* fluorinated monoclinic HfO2(-111) with a surface F density of 18.3 × 10¹⁴ cm⁻², surface F atom (bonded to Hf; 0.5 Å below the adsorbate-free surface's top heavy atom) beside intact adsorbed WF6, coverage 0.76 per nm²: r2SCAN on r2SCAN+rVV10 geometries (remark: the surface is metastable, as it has a lower form; a bond of the surface opens) ground-state QTAIM charge of F -0.68 e, Bader charge of F with the core hole (hole charge included) 0.04 e